With PBEsol, we obtain for Al3 Li1(10-11) (space group #166) a surface energy of 0.89 J/m2.

With r2SCAN, we obtain for Ag1 Cu1 Si1 Te3(110) (space group #9) a surface energy of 0.30 J/m2.

With r2SCAN+rVV10, we obtain for the (01-15) surface of Cu2MgTe2 (space group R-3m) a surface energy of 0.51 J/m2.

Calculations on Pt1 Zn4(321) (space group #229) with r2SCAN yield a surface energy of 1.15 J/m2.

Calculations on w-boron nitride(21-30) (space group #186) with r2SCAN+rVV10 yield a surface energy of 2.68 J/m2.

With r2SCAN, we obtain for Ga1 Se3 Y4(100) (space group #139) a surface energy of 0.68 J/m2.

With r2SCAN, we obtain for baddeleyite-type titania(11-1) a surface energy of 1.02 J/m2. In the lab, TiO2 (rutile, P42/mnm) shows a mean surface energy of 2.2 J/m² (surface enthalpy).

Calculations on the (012) surface of Zn2AsI (space group Pna21) with r2SCAN yield a surface energy of 0.40 J/m2.

Calculations on Cd3 O8 Sb2(101) (space group #88) with r2SCAN yield a surface energy of 1.02 J/m2.

Calculations on Ge1 In2 N4 Zn1(112) (space group #82) with r2SCAN+rVV10 (remark: may be polar) yield a surface energy of 2.13 J/m2.

With r2SCAN, we obtain for lanthanum metaborate(101) (space group #5) a surface energy of 0.85 J/m2.

Calculations on the (110) surface of MgF2 (space group Pbcn) with r2SCAN yield a surface energy of 0.81 J/m2.